ZnCN2 (zinc cyanamide) [#166] by rev-vdW-DF2 (remark: doubtful) => effective mass of electrons 0.66 m_0